compound	case	functional	remark	Mg interstitial(cy) migration barrier along [-101] [eV]	Mg interstitial(cy) migration barrier along [1-21] [eV]
Mg diffusion along the coincidence interface of Cu(111) with Ti(0001)	4:3 surface unit cells, twist angle 30°, in-plane strain in Ti of -0.6% and -0.6%	RPBE	the same calculation in r2SCAN missed its lab check; an idealized interface; may depend on the cell's width	1.10	1.10